Relaxed structures from a DFT study of interstitial O near the interface of SiO2 on the polar faces of 4H-SiC

They can include metastable forms and reference structures, such as a clean host or a free molecule. Learned potentials proposed many of the starting structures, and made any amorphous part.

A periodic cell (C91H8O64Si120, charge -2), relaxed in r2SCAN:
283
Lattice="11.0972 0 0 -0.4268 11.089 0 -0.8096 0.6209 25.9901" pbc="T T T"
C 4.065 4.637 0.494
C 4.937 1.636 0.636
C 3.175 7.629 0.618
C 7.966 1.044 0.724
C 1.89 2.385 0.747
C 0.976 5.304 0.717
C 6.162 6.865 0.688
C 8.281 9.028 0.692
C 2.322 10.563 0.748
C 10.855 0.113 0.754
C 10.018 3.055 0.774
C 7.038 3.893 0.764
C 9.187 6.069 0.807
C 0.188 8.292 0.79
C 5.308 9.818 0.773
Si 3.63 2.9 1.229
Si 2.759 5.856 1.165
Si 6.601 2.177 1.34
Si 5.743 5.132 1.287
Si 7.858 7.324 1.347
Si 4.883 8.088 1.328
Si 1.9 8.821 1.337
Si 7.038 10.323 1.265
Si 1.464 0.664 1.373
Si 0.611 3.582 1.376
Si 8.742 4.321 1.385
Si -0.22 6.588 1.428
Si 9.988 9.501 1.372
Si 4.039 11.045 1.357
Si 9.637 1.368 1.487
C 3.628 2.902 3.149
C 2.758 5.848 3.112
C 1.476 0.672 3.247
C 6.602 2.155 3.221
C 0.626 3.613 3.248
C 5.735 5.116 3.181
C 7.882 7.324 3.223
C 4.886 8.076 3.205
C 1.913 8.809 3.22
C 10.008 9.524 3.247
C 7.042 10.316 3.179
C 4.043 11.039 3.229
C 9.61 1.391 3.317
C 8.743 4.36 3.251
C -0.214 6.576 3.275
Si 5.318 3.391 3.838
Si 2.349 4.13 3.816
Si 4.457 6.346 3.82
Si 1.504 7.076 3.848
Si 6.6 8.575 3.836
Si 6.18 0.433 3.858
Si 3.193 1.182 3.853
Si 0.218 1.899 3.915
Si 8.306 2.636 3.886
Si 10.454 4.849 3.886
Si 7.446 5.599 3.851
Si 9.589 7.808 3.886
Si 3.615 9.31 3.863
Si 0.627 10.03 3.877
Si 8.735 10.755 3.896
C 6.182 0.422 5.742
C 3.197 1.178 5.745
C 5.324 3.387 5.73
C 2.355 4.133 5.717
C 7.452 5.604 5.732
C 4.464 6.351 5.716
C 1.503 7.079 5.736
C 6.601 8.572 5.727
C 3.618 9.309 5.748
C 0.212 1.902 5.78
C 8.308 2.637 5.756
C 10.454 4.856 5.755
C 9.595 7.811 5.759
C 0.632 10.034 5.763
C 8.735 10.76 5.768
Si 1.495 0.674 6.403
Si 9.591 1.401 6.39
Si 6.598 2.144 6.38
Si 3.624 2.9 6.384
Si 0.652 3.635 6.378
Si 8.738 4.369 6.37
Si 5.74 5.119 6.361
Si 2.774 5.851 6.383
Si -0.207 6.584 6.376
Si 7.876 7.334 6.371
Si 4.896 8.075 6.377
Si 1.918 8.804 6.394
Si 10.021 9.535 6.403
Si 7.028 10.284 6.402
Si 4.05 11.03 6.392
C 9.593 1.399 8.248
C 6.594 2.137 8.249
C 0.66 3.639 8.241
C 8.743 4.37 8.228
C 5.739 5.125 8.231
C -0.201 6.59 8.241
C 7.877 7.343 8.237
C 1.497 0.677 8.277
C 3.625 2.897 8.268
C 2.774 5.853 8.269
C 4.902 8.077 8.262
C 1.92 8.805 8.273
C 10.024 9.539 8.271
C 7.03 10.288 8.281
C 4.051 11.027 8.273
Si 10.052 3.123 8.846
Si 7.009 3.873 8.838
Si 9.174 6.119 8.842
Si 7.888 0.926 8.928
Si 4.891 1.659 8.938
Si 1.922 2.409 8.924
Si 4.049 4.619 8.92
Si 1.067 5.356 8.914
Si 6.179 6.844 8.9
Si 3.205 7.578 8.925
Si 0.209 8.31 8.918
Si 8.312 9.058 8.927
Si 5.328 9.798 8.941
Si 2.351 10.531 8.925
Si -0.645 11.267 8.911
C 10.07 3.117 10.684
C 6.997 3.87 10.67
C 9.175 6.12 10.682
C 7.895 0.94 10.819
C 4.882 1.659 10.837
C 1.919 2.418 10.815
C 4.054 4.622 10.816
C 1.072 5.354 10.809
C 6.183 6.846 10.785
C 3.214 7.582 10.82
C 0.207 8.305 10.794
C 8.312 9.059 10.81
C 5.334 9.802 10.836
C 2.355 10.532 10.799
C -0.64 11.271 10.775
Si 8.743 4.35 11.147
Si 1.492 0.676 11.412
Si 9.629 1.437 11.433
Si 6.601 2.186 11.438
Si 5.791 5.108 11.4
Si -0.243 6.567 11.412
Si 7.902 7.31 11.414
Si 1.912 8.813 11.432
Si 3.612 2.908 11.496
Si 0.614 3.634 11.455
Si 2.782 5.857 11.458
Si 4.925 8.082 11.483
Si 10.024 9.561 11.457
Si 7.046 10.304 11.495
Si 4.051 11.018 11.522
C 8.732 4.283 12.862
C 1.518 0.679 13.259
C 9.701 1.492 13.284
C 6.559 2.251 13.284
C 5.821 5.114 13.275
C -0.268 6.522 13.297
C 7.922 7.267 13.297
C 1.907 8.81 13.298
C 10.019 9.578 13.306
C 3.579 2.941 13.446
C 0.593 3.644 13.394
C 2.803 5.877 13.358
C 4.946 8.078 13.422
C 7.037 10.292 13.367
C 4.072 11.015 13.423
Si 7.666 5.406 13.819
Si 9.627 7.829 13.847
Si 0.255 1.881 13.933
Si 5.343 3.438 13.919
Si 10.182 4.762 13.859
Si 4.571 6.327 13.927
Si 1.432 7.087 13.888
Si 0.613 10.05 13.881
Si 3.2 1.151 13.964
Si 8.333 2.701 13.998
Si 2.256 4.21 14.024
Si 6.706 8.552 13.976
Si 3.591 9.268 14.03
Si 6.343 0.56 14.121
Si 8.612 11.02 14.132
O 7.992 1.206 14.951
C 8.736 4.38 15.18
H 1.283 7.156 15.337
O 9.579 7.831 15.495
O 0.733 10.214 15.534
O 2.928 1.107 15.6
O 0.38 1.645 15.615
O 5.478 3.616 15.574
O 4.778 6.167 15.569
O 7.045 8.56 15.618
O 5.729 0.444 15.66
O 1.994 4.497 15.651
O 3.352 8.948 15.655
O 8.937 10.409 15.653
Si 8.571 8.93 16.141
Si 1.511 0.574 16.196
H 8.745 4.489 16.264
Si 5.167 4.895 16.506
H 10.137 1.605 16.929
Si 2.39 5.145 17.083
O 2.444 6.76 17.118
Si 3.082 8.259 17.099
Si 6.07 0.753 17.184
O 3.861 4.559 17.414
O 7.186 1.884 17.471
O 6.244 5.247 17.666
O 8.793 8.87 17.726
O 1.608 0.433 17.814
O 9.836 1.491 17.843
O 4.529 8.187 17.817
O 4.713 1.345 17.881
O 6.073 10.422 17.877
O 2.088 9.119 18.061
O 1.477 4.606 18.319
Si 8.482 2.14 18.383
O 8.68 3.745 18.612
Si 5.569 9.09 18.641
O 8.891 6.444 18.774
Si 1.459 10.342 18.909
Si 8.37 7.966 18.971
O 6.762 8.094 19.093
Si 4.452 2.202 19.221
Si 5.796 5.028 19.242
O 2.887 2.585 19.336
O 5.375 3.485 19.444
Si 1.807 3.726 19.643
Si 8.606 5.052 19.552
O 0.048 10.019 19.637
H 4.757 5.95 19.691
O 8.143 1.41 19.797
O 4.841 9.603 19.984
O 0.427 3.06 20.179
O 7.118 5.212 20.169
O 2.471 10.67 20.168
O 9.044 8.57 20.307
O 4.875 1.216 20.433
Si 4.015 10.774 20.696
O 9.674 4.878 20.755
Si 10.089 9.688 20.808
O 2.383 4.651 20.882
Si 8.653 1.139 21.286
Si -0.588 3.615 21.323
O 9.254 10.973 21.334
O 9.492 2.451 21.762
O 1.034 6.696 21.762
O -0.213 9.041 22.072
O 7.335 0.892 22.222
Si 1.618 5.239 22.183
O 4.491 10.622 22.251
O 0.372 4.218 22.514
Si 0.191 7.652 22.757
Si 5.599 11.496 23.065
O 9.957 6.822 23.208
O 2.515 5.496 23.51
O 5.211 1.558 23.828
O 1.147 7.922 24.045
O 8.835 4.467 24.092
O 4.119 3.702 24.217
O 9.781 2.043 24.324
O 5.073 5.996 24.296
O 3.938 8.189 24.261
O 6.68 8.247 24.268
O 2.387 10.122 24.328
O 8.703 10.388 24.326
O 6.147 10.646 24.318
O 0 11.237 24.327
O 2.616 1.591 24.361
Si 9.59 5.886 24.466
Si 3.675 5.176 24.601
Si 4.075 2.205 24.745
Si 5.322 7.516 24.813
Si 2.445 8.567 24.763
Si 7.315 9.674 24.833
Si 1.499 11.324 24.9
Si 9.635 11.631 24.884
Si 8.803 3.13 25.041
O 7.451 2.147 25.313
O -0.092 5.671 25.275
O 8.545 6.766 25.348
H 0.999 3.017 25.642
H 6.26 4.501 25.66
H -0.64 8.868 25.685
H 4.465 10.451 25.672

A periodic cell (C91H8O64Si120, charge -2), relaxed in r2SCAN:
283
Lattice="11.0972 0 0 -0.4268 11.089 0 -0.8096 0.6209 25.9901" pbc="T T T"
C 4.059 4.633 0.493
C 4.936 1.628 0.627
C 3.161 7.631 0.613
C 7.954 1.048 0.73
C 0.966 5.307 0.721
C 6.149 6.868 0.693
C 8.267 9.036 0.693
C 10.844 0.118 0.758
C 1.88 2.388 0.751
C 10.005 3.058 0.778
C 7.028 3.897 0.773
C 9.179 6.075 0.805
C 0.176 8.297 0.795
C 5.297 9.82 0.776
C 2.311 10.568 0.75
Si 3.625 2.897 1.222
Si 2.75 5.857 1.162
Si 6.59 2.181 1.345
Si 5.732 5.135 1.292
Si 7.846 7.33 1.346
Si 4.869 8.091 1.327
Si 1.889 8.826 1.337
Si 7.025 10.329 1.269
Si 1.453 0.668 1.377
Si 0.599 3.585 1.379
Si 8.732 4.327 1.387
Si -0.231 6.593 1.431
Si 9.975 9.507 1.374
Si 4.029 11.047 1.358
Si 9.626 1.373 1.491
C 2.746 5.854 3.116
C 6.588 2.163 3.229
C 3.616 2.907 3.151
C 5.722 5.124 3.189
C 7.869 7.331 3.227
C 4.871 8.083 3.209
C 1.899 8.817 3.224
C 7.028 10.324 3.186
C 4.029 11.047 3.235
C 1.462 0.68 3.253
C 9.595 1.4 3.323
C 0.613 3.62 3.254
C 8.73 4.37 3.256
C -0.227 6.584 3.282
C 9.993 9.532 3.253
Si 5.304 3.4 3.843
Si 2.336 4.138 3.819
Si 4.442 6.354 3.826
Si 6.584 8.583 3.839
Si 6.165 0.442 3.864
Si 3.179 1.19 3.858
Si 0.204 1.908 3.921
Si 8.293 2.646 3.891
Si 10.44 4.857 3.893
Si 7.432 5.608 3.856
Si 1.492 7.084 3.852
Si 9.575 7.817 3.891
Si 3.6 9.319 3.868
Si 0.613 10.038 3.882
Si 8.72 10.763 3.901
C 5.307 3.4 5.738
C 2.337 4.144 5.727
C 7.436 5.615 5.742
C 4.447 6.362 5.724
C 1.488 7.092 5.743
C 6.583 8.583 5.734
C 6.164 0.436 5.751
C 3.179 1.191 5.755
C 0.196 1.915 5.79
C 8.293 2.651 5.765
C 10.438 4.869 5.766
C 9.578 7.825 5.768
C 3.602 9.321 5.757
C 0.617 10.046 5.772
C 8.719 10.773 5.777
Si 1.477 0.687 6.413
Si 9.574 1.415 6.396
Si 6.581 2.159 6.386
Si 3.606 2.913 6.393
Si 0.634 3.648 6.389
Si 8.722 4.382 6.383
Si 5.724 5.132 6.371
Si 2.757 5.864 6.394
Si -0.222 6.599 6.383
Si 7.858 7.346 6.376
Si 4.878 8.085 6.385
Si 1.903 8.816 6.403
Si 10.006 9.55 6.412
Si 7.009 10.297 6.406
Si 4.031 11.045 6.401
C 8.726 4.386 8.249
C 5.721 5.141 8.243
C -0.217 6.61 8.249
C 7.855 7.358 8.243
C 1.475 0.694 8.294
C 9.573 1.418 8.259
C 6.577 2.157 8.258
C 3.606 2.913 8.28
C 0.638 3.653 8.257
C 2.753 5.869 8.282
C 4.88 8.089 8.271
C 1.903 8.821 8.285
C 10.008 9.559 8.287
C 7.009 10.305 8.288
C 4.029 11.046 8.288
Si 9.16 6.144 8.849
Si 7.869 0.946 8.928
Si 4.877 1.683 8.947
Si 1.904 2.429 8.938
Si 10.033 3.136 8.868
Si 6.985 3.892 8.857
Si 4.029 4.638 8.934
Si 1.045 5.373 8.93
Si 6.156 6.859 8.918
Si 3.184 7.593 8.949
Si 0.198 8.325 8.93
Si 8.292 9.071 8.921
Si 5.303 9.809 8.943
Si 2.326 10.545 8.939
Si -0.669 11.292 8.925
C 10.042 3.129 10.721
C 6.974 3.894 10.697
C 9.163 6.157 10.687
C 7.873 0.957 10.825
C 1.9 2.441 10.832
C 4.031 4.643 10.82
C 1.042 5.37 10.819
C 6.158 6.865 10.805
C 3.189 7.596 10.845
C 0.197 8.326 10.812
C 8.293 9.076 10.804
C 5.303 9.816 10.834
C 2.322 10.55 10.819
C -0.674 11.306 10.806
C 4.876 1.692 10.854
Si 8.722 4.396 11.127
Si 1.468 0.707 11.429
Si 7.876 7.328 11.42
Si 10.012 9.57 11.421
Si 9.58 1.46 11.472
Si 6.6 2.208 11.459
Si 3.596 2.942 11.511
Si 0.597 3.657 11.482
Si 5.746 5.137 11.454
Si 2.753 5.864 11.488
Si -0.248 6.591 11.456
Si 4.895 8.092 11.526
Si 1.899 8.82 11.487
Si 7.016 10.312 11.455
Si 4.02 11.045 11.49
C 8.726 4.389 12.846
C 1.468 0.716 13.277
C 5.767 5.147 13.315
C 2.754 5.847 13.335
C -0.252 6.573 13.329
C 7.899 7.311 13.305
C 10.015 9.592 13.279
C 7.025 10.325 13.332
C 9.577 1.49 13.439
C 6.617 2.225 13.372
C 3.573 2.961 13.448
C 0.55 3.657 13.428
C 4.923 8.136 13.441
C 1.897 8.846 13.356
C 4.024 11.066 13.376
Si 7.586 5.477 13.823
Si 6.167 0.483 13.947
Si 8.346 2.927 13.891
Si 10.19 4.857 13.866
Si 9.616 7.83 13.861
Si 0.622 10.075 13.902
Si 8.729 10.813 13.941
Si 3.162 1.206 13.961
Si 0.217 1.911 14.012
Si 5.335 3.468 13.963
Si 2.243 4.234 14.05
Si 6.655 8.568 13.976
Si 1.564 7.126 14.135
Si 3.576 9.337 14.114
Si 4.412 6.462 14.182
C 8.703 4.443 15.163
O 3.147 7.247 15.244
H 0.868 7.232 15.44
O 9.53 7.981 15.491
O 0.638 10.266 15.541
O 6.085 0.477 15.561
O 2.931 1.142 15.59
O 5.483 3.534 15.611
O 5.233 6.121 15.626
O 6.991 8.628 15.609
O 8.741 10.563 15.578
O 0.407 1.69 15.675
O 2.029 4.505 15.678
O 3.409 9.508 15.742
Si 8.49 9.047 16.134
Si 1.541 0.581 16.226
H 8.685 4.471 16.25
Si 5.28 4.832 16.568
Si 3.07 8.145 16.797
Si 6.197 0.724 17.129
H 10.399 1.679 17.082
Si 2.404 5.133 17.153
O 7.435 1.751 17.334
O 3.919 4.596 17.42
O 2.313 6.706 17.399
O 4.535 8.084 17.57
O 4.884 1.47 17.741
O 8.758 8.961 17.706
O 6.362 5.038 17.754
O 6.016 10.371 17.842
O 1.23 11.497 17.826
O 10.01 1.463 17.944
O 2.12 9.067 17.887
O 1.521 4.394 18.317
Si 8.612 2.108 18.371
O 8.773 3.723 18.532
Si 5.506 8.956 18.482
O 8.932 6.445 18.714
Si 1.505 10.205 18.816
O 6.743 7.992 18.928
Si 8.354 7.957 18.9
Si 4.562 2.119 19.187
Si 5.906 4.916 19.328
O 3.002 2.474 19.375
Si 8.716 5.031 19.487
O 5.454 3.388 19.585
O 0.075 9.903 19.554
Si 1.884 3.588 19.665
O 8.159 1.414 19.768
H 4.886 5.867 19.758
O 4.804 9.368 19.884
O 2.497 10.532 20.107
O 5.003 0.99 20.249
O 0.528 2.898 20.24
O 7.264 5.127 20.201
O 8.988 8.57 20.253
O 9.837 4.829 20.638
Si 4.053 10.593 20.589
Si -0.996 9.644 20.727
O 2.418 4.57 20.889
Si 8.677 1.111 21.253
Si -0.522 3.545 21.298
O 9.299 10.959 21.26
O 9.495 2.435 21.742
O 1.062 6.645 21.756
O -0.224 8.984 22.006
O 7.354 0.844 22.184
Si 1.641 5.184 22.169
O 4.546 10.518 22.156
O 0.392 4.171 22.515
Si 0.204 7.618 22.718
Si 5.594 11.441 22.996
O 9.969 6.795 23.192
O 2.526 5.445 23.511
O 5.158 1.493 23.74
O 1.148 7.923 24.014
O 8.818 4.472 24.1
O 4.188 3.69 24.232
O 9.753 2.043 24.326
O 5.072 6 24.3
O 3.932 8.195 24.264
O 6.676 8.244 24.28
O 2.379 10.132 24.33
O 8.695 10.389 24.33
O 6.136 10.642 24.292
O -0.011 11.248 24.33
O 2.604 1.608 24.368
Si 9.59 5.885 24.462
Si 3.69 5.155 24.598
Si 4.09 2.182 24.719
Si 5.312 7.52 24.815
Si 2.433 8.571 24.751
Si 7.302 9.679 24.829
Si 1.49 11.335 24.899
Si 9.622 11.635 24.885
Si 8.78 3.133 25.042
O 7.417 2.161 25.316
O -0.095 5.671 25.28
O 8.554 6.778 25.347
H 0.985 3.02 25.647
H 6.248 4.506 25.669
H -0.654 8.871 25.689
H 4.458 10.455 25.674

A periodic cell (C91H8O64Si120), relaxed in r2SCAN:
283
Lattice="11.0972 0 0 -0.4268 11.089 0 -0.8096 0.6209 25.9901" pbc="T T T"
C 4.059 4.647 0.492
C 4.929 1.645 0.64
C 3.169 7.638 0.616
C 7.959 1.053 0.726
C 1.883 2.394 0.75
C 0.971 5.313 0.718
C 6.157 6.876 0.69
C 8.276 9.038 0.697
C 2.316 10.573 0.749
C 10.85 0.122 0.759
C 10.011 3.064 0.778
C 7.031 3.902 0.766
C 9.183 6.079 0.803
C 0.182 8.301 0.792
C 5.3 9.829 0.776
Si 3.623 2.911 1.224
Si 2.753 5.865 1.158
Si 6.594 2.187 1.337
Si 5.736 5.142 1.282
Si 7.853 7.333 1.343
Si 4.875 8.098 1.322
Si 1.895 8.831 1.332
Si 7.031 10.333 1.26
Si 1.458 0.674 1.371
Si 0.604 3.591 1.373
Si 8.736 4.33 1.379
Si -0.226 6.598 1.424
Si 9.982 9.511 1.371
Si 4.031 11.055 1.354
Si 9.632 1.377 1.486
C 2.75 5.857 3.114
C 6.594 2.165 3.225
C 3.619 2.913 3.153
C 5.728 5.126 3.183
C 7.875 7.333 3.225
C 4.877 8.086 3.207
C 1.905 8.82 3.222
C 7.033 10.326 3.182
C 4.034 11.05 3.233
C 1.468 0.682 3.252
C 9.601 1.401 3.321
C 0.618 3.623 3.252
C 8.735 4.371 3.252
C -0.222 6.586 3.278
C 10 9.535 3.252
Si 3.184 1.193 3.849
Si 5.309 3.401 3.831
Si 2.34 4.141 3.81
Si 7.438 5.609 3.844
Si 4.448 6.356 3.812
Si 1.497 7.087 3.84
Si 6.59 8.586 3.826
Si 6.17 0.443 3.852
Si 0.21 1.909 3.911
Si 8.298 2.647 3.879
Si 10.445 4.859 3.88
Si 9.581 7.818 3.879
Si 3.606 9.321 3.856
Si 0.619 10.041 3.872
Si 8.725 10.765 3.89
C 6.17 0.434 5.747
C 5.314 3.398 5.733
C 2.344 4.143 5.723
C 7.443 5.613 5.735
C 4.454 6.361 5.718
C 1.494 7.091 5.737
C 6.589 8.582 5.727
C 3.185 1.19 5.753
C 0.202 1.913 5.786
C 8.298 2.648 5.76
C 10.444 4.866 5.759
C 9.585 7.824 5.762
C 3.607 9.321 5.753
C 0.622 10.046 5.767
C 8.723 10.771 5.771
Si 5.73 5.13 6.35
Si 1.484 0.685 6.399
Si 9.58 1.412 6.378
Si 6.587 2.155 6.368
Si 3.614 2.911 6.377
Si 0.641 3.646 6.372
Si 8.73 4.379 6.361
Si 2.762 5.862 6.372
Si -0.215 6.596 6.363
Si 7.864 7.346 6.354
Si 4.884 8.084 6.364
Si 1.908 8.816 6.383
Si 10.011 9.549 6.393
Si 7.014 10.294 6.39
Si 4.037 11.043 6.387
C 8.735 4.38 8.237
C 5.729 5.136 8.232
C -0.211 6.603 8.239
C 7.862 7.356 8.23
C 1.484 0.689 8.29
C 9.58 1.411 8.251
C 6.585 2.149 8.251
C 3.616 2.909 8.277
C 0.646 3.648 8.25
C 2.759 5.863 8.27
C 4.886 8.084 8.261
C 1.908 8.817 8.276
C 10.013 9.557 8.277
C 7.013 10.299 8.284
C 4.036 11.041 8.289
Si 10.04 3.127 8.844
Si 6.996 3.884 8.824
Si 9.162 6.138 8.817
Si 7.877 0.938 8.909
Si 4.886 1.678 8.931
Si 1.913 2.423 8.918
Si 4.036 4.635 8.907
Si 1.053 5.366 8.904
Si 6.165 6.854 8.884
Si 3.188 7.585 8.913
Si 0.199 8.323 8.898
Si 8.299 9.069 8.902
Si 5.309 9.801 8.927
Si 2.333 10.539 8.922
Si -0.66 11.288 8.907
C 10.051 3.117 10.705
C 6.992 3.882 10.671
C 9.158 6.149 10.663
C 7.881 0.944 10.818
C 1.913 2.434 10.825
C 4.042 4.646 10.812
C 1.048 5.363 10.814
C 6.166 6.856 10.783
C 3.19 7.583 10.821
C 0.194 8.317 10.789
C 8.301 9.073 10.799
C 5.307 9.796 10.841
C 2.33 10.536 10.82
C -0.66 11.299 10.8
C 4.888 1.689 10.86
Si 8.737 4.385 11.095
Si 1.481 0.7 11.416
Si 6.622 2.203 11.431
Si 5.777 5.119 11.384
Si -0.265 6.583 11.386
Si 7.88 7.329 11.389
Si 1.897 8.802 11.435
Si 10.022 9.569 11.404
Si 7.021 10.303 11.445
Si 9.59 1.448 11.45
Si 3.605 2.946 11.484
Si 0.602 3.641 11.454
Si 2.757 5.864 11.457
Si 4.89 8.066 11.48
Si 4.03 11.036 11.475
C 8.752 4.383 12.817
C 1.5 0.707 13.274
C 6.683 2.265 13.346
C 5.835 5.091 13.267
C -0.318 6.543 13.28
C 7.891 7.31 13.286
C 1.838 8.742 13.31
C 10.038 9.589 13.278
C 7.017 10.308 13.335
C 9.586 1.475 13.43
C 3.583 3.037 13.431
C 0.561 3.642 13.411
C 2.76 5.881 13.366
C 4.911 7.992 13.425
C 4.105 11.312 13.365
Si 10.195 4.819 13.848
Si 7.647 5.472 13.799
Si 9.59 7.843 13.846
Si 6.27 0.57 13.947
Si 8.382 2.931 13.871
Si 5.372 3.437 13.948
Si 4.555 6.245 13.941
Si 1.353 7.034 13.915
Si 0.658 10.066 13.903
Si 8.738 10.796 13.938
Si 3.152 1.324 13.954
Si 0.222 1.886 14.005
Si 2.236 4.23 14.038
Si 6.638 8.553 13.983
Si 3.445 8.83 14.216
O 3.844 10.356 14.433
C 8.729 4.44 15.146
H 1.169 7.021 15.366
O 9.537 7.961 15.479
O 0.776 10.242 15.542
O 6.184 0.566 15.557
O 2.935 1.233 15.587
O 5.537 3.576 15.585
O 4.74 6.067 15.577
O 6.983 8.582 15.613
O 8.745 10.532 15.571
O 0.396 1.645 15.669
O 1.981 4.439 15.664
O 3.147 8.375 15.734
Si 8.488 9.021 16.137
Si 1.574 0.595 16.224
H 8.711 4.472 16.233
Si 5.157 4.824 16.543
Si 6.218 0.738 17.143
H 10.397 1.707 17.112
Si 2.353 4.937 17.164
Si 2.967 8.006 17.29
O 7.458 1.738 17.392
O 3.861 4.413 17.424
O 2.314 6.533 17.384
O 4.883 1.457 17.739
O 6.241 5.22 17.671
O 8.769 8.964 17.702
O 5.963 10.34 17.801
O 1.302 11.481 17.819
O 4.458 8.067 17.902
O 10.038 1.504 17.989
O 2.001 9.004 18.12
O 1.448 4.271 18.323
Si 8.63 2.134 18.42
O 8.744 3.762 18.503
Si 5.545 9.004 18.635
O 8.977 6.479 18.715
Si 8.401 7.985 18.932
Si 1.483 10.3 18.947
O 6.785 8.029 18.99
Si 4.588 2.158 19.177
Si 5.894 4.991 19.278
O 3.024 2.48 19.416
O 5.499 3.439 19.467
Si 8.731 5.059 19.478
Si 1.865 3.549 19.722
O 0.057 10.079 19.664
O 8.183 1.458 19.819
H 4.846 5.886 19.759
O 4.91 9.486 20.028
O 7.255 5.203 20.132
O 2.55 10.613 20.151
O 5.062 1.073 20.268
O 0.527 2.858 20.32
O 9.036 8.617 20.265
O 9.843 4.827 20.623
Si 4.095 10.704 20.678
Si 10.086 9.713 20.822
O 2.388 4.609 20.868
Si 8.66 1.165 21.324
Si -0.525 3.568 21.346
O 9.254 10.993 21.357
O 1.053 6.693 21.741
O 9.474 2.489 21.799
O -0.221 9.025 22.058
O 7.333 0.914 22.233
Si 1.639 5.239 22.17
O 4.508 10.639 22.244
O 0.393 4.227 22.532
Si 0.202 7.639 22.744
Si 5.604 11.509 23.081
O 9.968 6.805 23.191
O 2.539 5.511 23.489
O 5.2 1.564 23.829
O 1.152 7.921 24.032
O 8.83 4.476 24.095
O 4.122 3.71 24.22
O 9.777 2.05 24.331
O 5.081 6.004 24.301
O 3.939 8.198 24.261
O 6.682 8.256 24.271
O 2.384 10.13 24.326
O 8.701 10.395 24.329
O 6.146 10.657 24.33
O -0.005 11.242 24.328
O 2.608 1.603 24.363
Si 9.593 5.891 24.464
Si 3.682 5.186 24.595
Si 4.067 2.215 24.747
Si 5.322 7.526 24.811
Si 2.443 8.574 24.756
Si 7.316 9.679 24.837
Si 1.495 11.332 24.897
Si 9.632 11.638 24.887
Si 8.797 3.138 25.042
O 7.443 2.156 25.316
O -0.091 5.677 25.277
O 8.554 6.783 25.345
H 0.991 3.025 25.645
H 6.254 4.51 25.662
H -0.648 8.877 25.687
H 4.456 10.461 25.674
